Calculated properties

regular Si-O bond near the interface of HfO2/SiO2 on Si(001), 1.7 Å into the amorphous SiO2 from interface 1, the upper (001) face of Si against SiO2, total charge 0, reaction: among the atoms of Si-O + H2O, a step that breaks Hf-O and O-H and forms O-H and Si-O by HISS (remark: one path at one site in one model; an end point may not be fully relaxed; not checked against measurements) → energy of the initial state relative to the neutral site alone and H2O in the gas -1.59 eV, energy of the final state relative to the neutral site alone and H2O in the gas 0.94 eV
the reaction SiH2CH3* → SiHCH3* + H* on Si-terminated MnP-type RhSi(011) (axes b < a < c) by rev-vdW-DF2 (remark: this method missed its lab check) → activation barrier from the adsorbed reactant 0.18 eV
amorphous Ga-Zn mixed oxide with a molar Ga-to-Zn ratio of 1:2, O atom (bonded to 4 Zn at 1.91 to 2.07 Å), quenched sample no. 1, free of defects by r2SCAN with semicore states (remark: such values missed their lab check; a learned potential made the glass) → quadrupole coupling C_Q of ¹⁷O 2.29 MHz
alpha-quartz SiO2 (#154), pair made of hydrogen in an interstitial position and a native oxygen interstitial (H_i–O_i), M_tot = 1 μ_B at q = 0, M_tot = 0 μ_B at q = -1, metastable state at q = -1 by HSE06 + one-dimensional multiphonon theory (remark: from an extrapolated curve; other routes probably dominate; near or past the s-wave limit, so it only shows fast capture; depends on where the coupling is taken; such values missed their lab check badly, and real capture can be far faster) → direct multiphonon capture cross-section at 300 K (hole capture at charge -1) 2.5e-15 cm², direct multiphonon capture cross-section at 150 K (hole capture at charge -1) 2.5e-15 cm², direct multiphonon capture cross-section at 450 K (hole capture at charge -1) 3.6e-15 cm², direct multiphonon capture coefficient at 300 K (hole capture at charge -1) 1.4e-08 cm³/s, activation energy of the capture cross-section near 300 K (hole capture at charge -1) 0.01 eV
monoclinic P21/c ZrO2 doped with 6.25% Ge on the cation sites, lattice-matched to the polar phase's (001) plane under 0% biaxial strain, own minimum-energy orientation, cation disorder from a single Zr30Ge2O64 SQS by HSE06 on r2SCAN+rVV10 geometries (remark: not checked against measurements) → highest filled level relative to the polar Pca21 film's (aligned at the anions) 0.08 eV, lowest empty level relative to the polar Pca21 film's (aligned at the anions) -0.40 eV
zinc blende SiGe (#216), pair made of a gallium substitutional on silicon and an antimony substitutional on silicon (GaSi–SbSi), an ordered alloy, charge 0, atom: Ge with 2 Si at 2.38 Å, 1 Ga at 2.41 Å and 1 Sb at 2.61 Å, 2.4 Å from the defect by r2SCAN ΔSCF (remark: such values missed their lab check; one k-point can split like atoms by about 0.3 eV) → core-level Ge 2p binding-energy shift (relative to the perfect crystal) -0.09 eV, initial-state part of the Ge 2p shift (relative to the perfect crystal) -0.05 eV, final-state (screening) part of the Ge 2p shift (relative to the perfect crystal) -0.04 eV
dissociative attachment process e + BrF5 → F + BrF4⁻ in the gas phase by ωB97M-V//ωB97X-D3(BJ) (remark: not checked against measurements) → thermochemical threshold energy at 0 K -2.90 eV
silicon (111) surface terminated with one CH3 group per outermost atom, band of the antisymmetric C-H stretch of CH3 bonded to Si (18 modes per cell), in-plane cell area of 1.2 nm² by DFT (PBEsol) → harmonic wavenumber (intensity-weighted mean) 3040 cm-1
alpha-Al2O3, arsenic substitutional on oxygen (AsO), charge 0, spin 1/2, about C2 symmetry, nucleus: O with 4 Al at 1.80 to 2.17 Å, 2.82 Å from the atom with the most spin, mean of 2 alike by HSE06 hybrid DFT → isotropic ¹⁷O hyperfine coupling a -8.37 MHz, axial ¹⁷O hyperfine coupling b (A∥ = a + 2b) -2.10 MHz, quadrupole coupling eQVzz/h of ¹⁷O 2.29 MHz, field-gradient asymmetry η 0.84, net spin on the atom (in its Voronoi cell) 0.012 electrons, net s spin on the atom (in its PAW sphere) 0.001 electrons
non-crystalline In–Ga–Zn oxide with [In]:[Ga]:[Zn] = 1:3:2, O atom (bonded to 2 In and 1 Ga; 3.71 Å from the defect) at an O vacancy holding one H (charge +1; as H on metal; the missing O was bonded to 2 Ga and 1 Zn; nearest metals Ga at 1.9 Å, Zn at 1.9 Å, Ga at 2.4 Å, Ga at 3.7 Å and Zn at 3.9 Å) by r2SCAN meta-GGA (remark: not checked against measurements; a learned potential made the glass; without the cell's charged background, about 0.2 eV higher per unit of positive charge; with the core hole its sign may differ) → initial-state O 1s binding-energy shift (relative to its element's mean in the defect-free film) -0.80 eV, initial-state O 1s binding-energy shift (relative to the same atom without the defect) 0.09 eV
reaction WFCl5(g) → WFCl4(g) + Cl(g) by r2SCAN-D4//ωB97X-D3(BJ) (remark: not checked against measurements) → bond dissociation energy at 0 K 2.57 eV
free-standing (010) slab of polar orthorhombic (Pca21) ZrO2 with 12 cation layers, c as the polar axis, unpassivated by r2SCAN on r2SCAN+rVV10 geometries (remark: not checked against measurements) → surface energy (mean of both faces) 1.86 J/m², energy relative to the bulk monoclinic (P21/c) phase 309.6 meV per cation, energy of the crystal that it was cut from relative to the bulk monoclinic (P21/c) phase 50.0 meV per cation, magnitude of the difference between its faces' vacuum levels 0.00 eV
amorphous HfO2 surface with an OH density of 6.7 nm⁻², reaction O-H* + HfCp(NMe2)3 → O-Hf(C5H5)(NMe2)2* + HNMe2 (HfCp(NMe2)3 = (cyclopentadienyl)tris(dimethylamido)hafnium) at a full inhibitor layer of iodoethane (bound by EtI → C2H5* + I*; 1.7 per nm²), less one molecule per cell,, 1.19 nm² supercell, gas pressure 10 Pa by transition-state theory on r2SCAN+rVV10 (remark: not checked against measurements; one patch of a glass that a learned potential made; with estimated vibrations) → Arrhenius activation energy of the reaction from the adsorbed state (250 °C) 0.45 eV, log10 of the prefactor of the reaction from the adsorbed state in s⁻¹ (250 °C) 11.8, log10 of the rate constant of the reaction from the adsorbed state in s⁻¹ (250 °C) 7.4, log10 of the reaction probability per collision (250 °C) -0.6
amorphous Ga-Zn mixed oxide with a molar Ga-to-Zn ratio of 5:1, H atom (neighbours Ga at 1.68 Å (which has 4 O), Ga at 1.86 Å (3 O); nearest O at 2.48 and 2.60 Å) at an O vacancy holding one H (charge 0; as H on metal; the missing O was bonded to 3 Ga; nearest metals Ga at 1.5 Å, Ga at 1.8 Å, Ga at 2.1 Å, Ga at 3.2 Å and Ga at 3.7 Å) by r2SCAN meta-GGA (remark: a learned potential made the glass; this form is never the stable one in HSE06) → net s spin on the atom (in its PAW sphere) 0.053 electrons
pristine Ru(0001), band of the symmetric Ru-O stretch of O bonded to three Ru (2 modes per cell) at the reacting site after the step O2 → O* + O* (O2 dissociates at its O-O bond), in-plane cell area of 1.0 nm² by r2SCAN+rVV10 (remark: such values missed their lab check in r2SCAN+rVV10; the product may have lower forms) → harmonic wavenumber (intensity-weighted mean) 551 cm-1
amorphous form of InGaZnO4, In atom (bonded to 5 O at 2.06 to 2.17 Å), quenched sample no. 7, free of defects by HSE06 on r2SCAN geometries (remark: such values missed their lab check, which had only other elements; a learned potential made the glass) → quadrupole coupling C_Q of ¹¹⁵In 288 MHz
4H-SiC, pair made of a silicon-on-carbon antisite defect and the carbon vacancy (SiC–VC), 4H polytype, charge -1, spin 1/2, on the quasi-cubic site of C and the quasi-cubic site of C, about C1 symmetry, nucleus: Si with 4 C at 1.87 to 1.89 Å, 3.17 Å from the atom with the most spin by HSE06 hybrid DFT (remark: the isotropic part lacks core polarization) → isotropic ²⁹Si hyperfine coupling a -17.4 MHz, axial ²⁹Si hyperfine coupling b (A∥ = a + 2b) -0.43 MHz
missing O atom near the interface of amorphous HfO2 with amorphous InGaZn4O7, 1.8 Å deep in a-InGaZn4O7, measured from interface 1 by HISS (remark: one site in one model; shallow levels aren't counted; a lower structure may be missing) → stable charge across the gap of amorphous InGaZn4O7 2 e
(Sr, F) co-doped anatase TiO2 (1 Sr_Ti + 2 F_O in 16 f.u.), stress-free P-4m2 cell, most stable atomic arrangement found, axes from the ideal anatase unit cell (a ≤ b) by DFT-LDA (remark: the same calculation in PBEsol on the r2SCAN+rVV10 structure missed its lab check) → optical permittivity along a 6.20, optical permittivity along b 6.20, optical permittivity along c 5.85
gas-phase reaction SbH2(OMe) → SbH + MeOH by CCSD(T)//PBE0-D3(BJ) (remark: not checked against measurements) → reaction enthalpy at 298 K 91.0 kJ/mol
reaction SbHBr2(g) + e⁻ → SbBr2⁺(g) + H(g) + 2e⁻ by r2SCAN-D4//ωB97X-D3(BJ) (remark: not checked against measurements) → thermochemical threshold energy at 0 K 10.58 eV
the reaction CH3C(CH3)O* → CH3CCH3* + O* on Si-terminated C49-TiSi2(021) (axes a < c < b) by r2SCAN+rVV10//rev-vdW-DF2 (remark: the same calculation in rev-vdW-DF2 missed its lab check; the surface itself rearranges) → activation barrier from the adsorbed reactant 0.52 eV
B19 WIr, r2SCAN-optimized geometry with lattice parameters b < a < c by HSE06 hybrid DFT → product ρλ of resistivity and mean free path (constant mean free path, along a) 7.13 ×10⁻¹⁶ Ω m², product ρλ of resistivity and mean free path (constant mean free path, along b) 6.95 ×10⁻¹⁶ Ω m², product ρλ of resistivity and mean free path (constant mean free path, along c) 9.85 ×10⁻¹⁶ Ω m², product ρλ of resistivity and mean free path (constant mean free path, from the conductivity's mean over directions) 7.78 ×10⁻¹⁶ Ω m²
S_Al substitutional defect at the Σ3 (112)[1-10] symmetric tilt GB in Al3Sc (L1_2), one solute per 1.64 nm² of boundary area by DFT (PBEsol) (remark: not checked against measurements; the cut leaves faces that lie above the crystal's plain ones) → Rice-Wang change in the work of separation per solute atom (negative if embrittling) (solute left where the cleavage finds it) -1.16 eV